## (20$\bar{1}$) Mn$_2$PtS$_6$ surface (C2/m), outermost layer 3 S, subsurface Mn$_2$Pt
r2SCAN+rVV10 results
cleavage energy: 20.7 meV/Å²
tensile surface stress averaged over directions: 0.1 N/m

## (001) F$_6$In$_2$Zr surface (C2/m), outermost layer In, subsurface 2 F
r2SCAN+rVV10 results
cleavage energy: 15.0 meV/Å²
tensile surface stress averaged over directions: 0.0 N/m